| crystal | symmetry | case | theory | remark | result |
|---|---|---|---|---|---|
| rhombohedral CrGa<sub>2</sub>AlO<sub>6</sub> | R3, no. 146 | neutral Al on the Cr site, pure-element reservoirs, 40-atom supercell | r2SCAN | doubtful | formation enthalpy -2.22 eV |
| tetragonal In<sub>2</sub>Ga<sub>5</sub>Sb<sub>7</sub> | I-4m2, no. 119 | B-on-Ga substitution (site 2 of 3), 1 out of 10 | HISS | - | theoretical largest spacing between adjacent energy levels near the Fermi level 0.773 eV; theoretical highest occupied to lowest unoccupied eigenvalue gap 0.773 eV |
| tetragonal Zr<sub>2</sub>AgAl<sub>2</sub> | P4/mbm, no. 127 | (100) surface, film thickness 6.6 Å | vdW-DF3-opt2 | - | WF 3.95 eV |
| RhCo3N | Pm-3m | neutral N vacancy, 40-atom cell | PBEsol+DMFT | - | largest local d moment surviving at long times in the paramagnet 0.993 μB; maximum short-time (τ = 0) d-shell moment 1.728 μB |
| L12 TiPd3 | Pm-3m | Nb substituting for Ti, 1 in 8 | r2SCAN | - | lattice parameter a 3.900 Å; mean dopant-site bond length (CN = 12) 2.762 Å; volume change per atom 0.536 % |
| tetragonal MoPtNi<sub>2</sub> | I4/mmm, no. 139 | - | PBEsol | without LO-TO splitting | top zone-centre optical mode 244 cm⁻¹ |
| rhombohedral Sc<sub>4</sub>HfAl<sub>2</sub> | R-3m, no. 166 | (0001) surface, film thickness 7.3 Å | MS1 | - | WF 2.81 eV |
| monoclinic TiCoNi<sub>4</sub>Al<sub>4</sub> | Cm, no. 8 | (010) surface, film thickness 4.1 Å | HISS | - | WF 4.79 eV |
| tetragonal ordered Mg<sub>0.5</sub>Cd<sub>0.5</sub>Te | I-42d, no. 122 | - | PBEsol | - | elastic stiffness coefficient c<sub>33</sub> 49.26 GPa; elastic stiffness coefficient c<sub>44</sub> 17.77 GPa; Poisson's ratio from the Hill-averaged bulk and shear moduli 0.352; longitudinal sound speed in the polycrystalline material 3.390 km s⁻¹; transverse sound velocity v<sub>t</sub> of the polycrystalline aggregate 1.621 km s⁻¹; Debye temperature (elastic) 167.9 K |
| monoclinic Sc<sub>2</sub>FeSi<sub>2</sub> | C2/m, no. 12 | Al-on-Si substitution (3-fold site), 1 out of 12 | PET-OMat-S (machine-learned potential) | - | substitution energy E<sub>sub</sub> 1.22 eV |
| hexagonal ZrCu<sub>2</sub>Ga | P6<sub>3</sub>/mmc, no. 194 | Nb-on-Zr substitution, 1 out of 8 | r2SCAN+SOC | - | substitution energy E<sub>sub</sub> 1.14 eV |
| tetragonal Mn<sub>8</sub>Co<sub>10</sub>NiPd | I4/mmm, no. 139 | - | r2SCAN | - | DOS near E<sub>F</sub> (about ±0.4 eV) 0.842 states/eV per atom; DOS spin polarization near E<sub>F</sub> 10.32 %; maximum local spin moment 3.310 μB; formation energy referenced to the P4/mmm phases of Mn<sub>4</sub>Co<sub>5</sub>Ni and Mn<sub>4</sub>Co<sub>5</sub>Pd 10.56 meV atom⁻¹ |
| rhombohedral NaLi<sub>4</sub>NBr<sub>2</sub> | R-3m, no. 166 | (11-20) surface, film thickness 9.5 Å | r2SCAN+D3(BJ)-ATM | - | E<sub>vac</sub> − E<sub>CBM</sub> 1.76 eV |
| tetragonal CaAu<sub>2</sub>In<sub>2</sub> | I4/mmm, no. 139 | (100) surface, film thickness 4.3 Å | r2SCAN+D3(BJ)-ATM | - | WF 4.05 eV |
| monoclinic Sn<sub>3</sub>Se<sub>4</sub> | C2/m, no. 12 | (001) surface, film thickness 12.4 Å | PBEsol | - | WF 4.92 eV |
| Nb3Rh | Pm-3n | - | r2SCAN | - | DOS near E<sub>F</sub> (about ±0.4 eV) 0.822 states/eV per atom |
| Be2Zr | P6/mmm | (10-11) surface, 9.2 Å film | HSE06 | doubtful: it includes the strain energy of another functional's geometry | surface energy 1.91 J/m² |
| LiCl | - | (110) film, about 12 Å thick, with Ag for the outermost Li | N12-SX | - | ionization potential 6.66 eV |
| UReB4 | Cmmm | Nb substituting for U, 1 in 4 | r2SCAN+SOC | - | DOS near E<sub>F</sub> (about ±0.4 eV) 0.522 states/eV per atom |
| orthorhombic Ga<sub>3</sub>AsSb<sub>2</sub> | Pmm2, no. 25 | neutral Ga vacancy (site 3 of 4), pure-element reservoirs, 24-atom supercell | r2SCAN | doubtful | formation enthalpy 2.71 eV |
| Pt4NiCu11 | Fmmm | Au substituting for Cu (site 5 of 5), 1 in 22 | HSE06 | - | substitution energy E<sub>sub</sub> 0.23 eV |
| Rh5Pd | P4/mmm | (110) surface, 5.7 Å film | optPBE-vdW | - | WF 5.18 eV |
| monoclinic LiTlCl<sub>4</sub> | C2/m, no. 12 | neutral Li self-interstitial, pure-element reservoirs, 36-atom supercell | SevenNet-0+D3(BJ) (machine-learned potential) | - | formation enthalpy -3.62 eV |
| HfIrCoIn | F-43m | (110) surface, 4.5 Å film | HSE06 | doubtful | WF 3.90 eV |